Computed values

Q: What does DFT (PBEsol) give for CaAu4Cd2 in I4/mmm, No. 139 (r2SCAN structure)?
A: The areal ballistic conductance for transport normal to the (001) plane is 0.463 ×10¹⁵ S/m², the areal ballistic conductance for transport normal to the (100) plane is 0.504 ×10¹⁵ S/m², the areal ballistic conductance for transport normal to the (110) plane is 0.490 ×10¹⁵ S/m², the areal ballistic conductance for transport normal to the (101) plane is 0.474 ×10¹⁵ S/m² and the areal ballistic conductance for transport normal to the (111) plane is 0.482 ×10¹⁵ S/m².

Q: What does LAK give for Sc4NCl6 in Pbam, No. 55 (r2SCAN structure, axes c < a < b)?
A: The areal ballistic conductance for transport normal to the (111) plane is 0.289 ×10¹⁵ S/m².

Q: What does DFT (r2SCAN) give for L12 ScIr3 (r2SCAN structure)?
A: The areal ballistic conductance for transport normal to the (001) plane is 1.19 ×10¹⁵ S/m², the areal ballistic conductance for transport normal to the (110) plane is 1.19 ×10¹⁵ S/m² and the areal ballistic conductance for transport normal to the (111) plane is 1.18 ×10¹⁵ S/m².

Q: What does DFT (PBEsol) give for V2CAs in P63/mmc (r2SCAN structure)?
A: The areal ballistic conductance for transport normal to the (0001) plane is 0.804 ×10¹⁵ S/m², the areal ballistic conductance for transport normal to the (10-10) plane is 0.636 ×10¹⁵ S/m², the areal ballistic conductance for transport normal to the (11-20) plane is 0.637 ×10¹⁵ S/m² and the areal ballistic conductance for transport normal to the (10-11) plane is 0.643 ×10¹⁵ S/m².

Task: estimate the DFT (r2SCAN) result for SrCu2Ge2 in I4/mmm, No. 139 (r2SCAN structure).
Answer: areal ballistic conductance for transport normal to the (001) plane 0.654 ×10¹⁵ S/m², areal ballistic conductance for transport normal to the (100) plane 0.536 ×10¹⁵ S/m², areal ballistic conductance for transport normal to the (110) plane 0.528 ×10¹⁵ S/m², areal ballistic conductance for transport normal to the (101) plane 0.558 ×10¹⁵ S/m² and areal ballistic conductance for transport normal to the (111) plane 0.540 ×10¹⁵ S/m²

Task: estimate the LAK result for LuPtSi in Pnma (r2SCAN structure, axes b < a < c).
Answer: areal ballistic conductance for transport normal to the (001) plane 0.324 ×10¹⁵ S/m², areal ballistic conductance for transport normal to the (100) plane 0.367 ×10¹⁵ S/m², areal ballistic conductance for transport normal to the (010) plane 0.597 ×10¹⁵ S/m², areal ballistic conductance for transport normal to the (110) plane 0.535 ×10¹⁵ S/m², areal ballistic conductance for transport normal to the (101) plane 0.347 ×10¹⁵ S/m² and areal ballistic conductance for transport normal to the (011) plane 0.549 ×10¹⁵ S/m²

Task: estimate the r2SCAN with spin–orbit coupling result for NbS in P-6m2, No. 187 (r2SCAN structure).
Answer: areal ballistic conductance for transport normal to the (0001) plane 1.07 ×10¹⁵ S/m², areal ballistic conductance for transport normal to the (10-10) plane 0.812 ×10¹⁵ S/m², areal ballistic conductance for transport normal to the (11-20) plane 0.815 ×10¹⁵ S/m² and areal ballistic conductance for transport normal to the (10-11) plane 0.940 ×10¹⁵ S/m²

Q: What does DFT (r2SCAN) give for LuNiGa2 in Cmcm (r2SCAN structure, axes a < c < b)?
A: The areal ballistic conductance for transport normal to the (111) plane is 0.514 ×10¹⁵ S/m².

Task: estimate the hybrid DFT (HSE06) result for YIr3B2 in P6/mmm, No. 191 (r2SCAN structure).
Answer: areal ballistic conductance for transport normal to the (0001) plane 0.511 ×10¹⁵ S/m², areal ballistic conductance for transport normal to the (10-10) plane 0.320 ×10¹⁵ S/m², areal ballistic conductance for transport normal to the (11-20) plane 0.320 ×10¹⁵ S/m² and areal ballistic conductance for transport normal to the (10-11) plane 0.473 ×10¹⁵ S/m²

Task: estimate the r2SCAN with spin–orbit coupling result for HfIr3 in Pm-3m, No. 221 (r2SCAN structure).
Answer: areal ballistic conductance for transport normal to the (001) plane 0.845 ×10¹⁵ S/m², areal ballistic conductance for transport normal to the (110) plane 0.825 ×10¹⁵ S/m² and areal ballistic conductance for transport normal to the (111) plane 0.828 ×10¹⁵ S/m²

Task: estimate the DFT (r2SCAN) result for Ba3Al2Sn2 in Immm, No. 71 (r2SCAN structure, axes a < b < c).
Answer: areal ballistic conductance for transport normal to the (001) plane 0.0456 ×10¹⁵ S/m², areal ballistic conductance for transport normal to the (100) plane 0.196 ×10¹⁵ S/m², areal ballistic conductance for transport normal to the (010) plane 0.149 ×10¹⁵ S/m², areal ballistic conductance for transport normal to the (110) plane 0.188 ×10¹⁵ S/m², areal ballistic conductance for transport normal to the (101) plane 0.192 ×10¹⁵ S/m² and areal ballistic conductance for transport normal to the (011) plane 0.145 ×10¹⁵ S/m²

Q: What does DFT (r2SCAN) give for Na2HgPb in Cmcm, No. 63 (r2SCAN structure, axes c < b < a)?
A: The areal ballistic conductance for transport normal to the (111) plane is 0.141 ×10¹⁵ S/m².

Task: estimate the LAK result for YRe4Si2 in P42/mnm (r2SCAN structure).
Answer: areal ballistic conductance for transport normal to the (001) plane 0.558 ×10¹⁵ S/m², areal ballistic conductance for transport normal to the (100) plane 0.349 ×10¹⁵ S/m², areal ballistic conductance for transport normal to the (110) plane 0.328 ×10¹⁵ S/m², areal ballistic conductance for transport normal to the (101) plane 0.536 ×10¹⁵ S/m² and areal ballistic conductance for transport normal to the (111) plane 0.512 ×10¹⁵ S/m²

Q: What does DFT (r2SCAN) give for YCo2Si2 in I4/mmm, No. 139 (remark: not checked against measurements)?
A: The areal ballistic conductance for transport normal to the (001) plane is 0.593 ×10¹⁵ S/m², the areal ballistic conductance for transport normal to the (100) plane is 0.437 ×10¹⁵ S/m², the areal ballistic conductance for transport normal to the (110) plane is 0.426 ×10¹⁵ S/m², the areal ballistic conductance for transport normal to the (101) plane is 0.470 ×10¹⁵ S/m², the areal ballistic conductance for transport normal to the (111) plane is 0.451 ×10¹⁵ S/m² and the mean ballistic G/A, averaged over all planes is 0.502 ×10¹⁵ S/m².

Q: What does LAK give for PbNb3S6 in P63/mcm (r2SCAN structure)?
A: The areal ballistic conductance for transport normal to the (0001) plane is 0.0486 ×10¹⁵ S/m², the areal ballistic conductance for transport normal to the (10-10) plane is 0.241 ×10¹⁵ S/m², the areal ballistic conductance for transport normal to the (11-20) plane is 0.242 ×10¹⁵ S/m² and the areal ballistic conductance for transport normal to the (10-11) plane is 0.228 ×10¹⁵ S/m².

Task: estimate the r2SCAN (VASP) result for face-centered cubic Rh (remark: not checked against measurements).
Answer: areal ballistic conductance for transport normal to the (001) plane 2.35 ×10¹⁵ S/m², areal ballistic conductance for transport normal to the (110) plane 2.30 ×10¹⁵ S/m², areal ballistic conductance for transport normal to the (111) plane 2.19 ×10¹⁵ S/m² and mean ballistic G/A, averaged over all planes 2.30 ×10¹⁵ S/m²